H-terminated Ge(001)-(2×1), reaction SiHCl3(g) + H* → SiHCl2* + HCl(g) (exchange with a surface group; the two bonds swap partners) at a surface Ge atom, surface cell area 2.56 nm²; r2SCAN+rVV10; new Si-Ge bond length in the product: 2.37 angstrom